compound, space group, method, mean atomic volume [Å^3/atom]
Cu3CoF8, P1, r2SCAN+U, 13.0
GdGeSbO6, P312, r2SCAN meta-GGA, 12.4